Compound, Space group, Functional, Remark, Energy relative to the P3121 structure [meV/atom]
cubic Se, "Pm-3m, cubic", LAK, doubtful: it includes the strain energy of another functional's geometry, 350.5
anatase TiO2, "I41/amd, tetragonal", rigid-ion Morse (force field), -, -28.13
tetragonal GaPO4, "I-4, tetragonal", PBE, -, -11.25